Computed values

interstitial H in amorphous Ga-Zn-O with an Ga/Zn atomic ratio of 1/2, 156-atom supercell, sample 3, EF at the CBM, referenced to ½H2 by HSE06 (relaxed in HSE06) (remark: a learned potential made the glass; the activation energy is too high, to judge by measurements) => formation plus migration energy for long-range diffusion, from the lowest-energy site, charge state +1 0.67 eV